Computed values

compound & system & theory & remark & carrier fraction in layer 1 (counted from the bottom) at 1×10¹³ cm⁻² electron doping & carrier fraction in layer 2 (counted from the bottom) at 1×10¹³ cm⁻² electron doping & carrier fraction in layer 3 (counted from the bottom) at 1×10¹³ cm⁻² electron doping & carrier fraction in layer 1 (counted from the bottom) at 3×10¹³ cm⁻² electron doping & carrier fraction in layer 2 (counted from the bottom) at 3×10¹³ cm⁻² electron doping & carrier fraction in layer 3 (counted from the bottom) at 3×10¹³ cm⁻² electron doping \\
\hline
3-layer H-MoTe₂ with AbA CaC AbA stacking & planes listed from the bottom, A/B/C for anions, doped via symmetric top and back gates, Fermi-Dirac smearing of 300 K, atomic coordinates frozen & LDA & not checked against measurements & 0.24 & 0.53 & 0.24 & 0.26 & 0.49 & 0.26 \\
van der Waals stack of 3 MoS₂ monolayers in an AbA–CaC–AbA arrangement & planes listed from the bottom, A/B/C for anions, doped via symmetric top and back gates, Fermi-Dirac smearing of 300 K, atomic coordinates frozen & LDA & not checked against measurements & 0.23 & 0.54 & 0.23 & 0.25 & 0.49 & 0.25 \\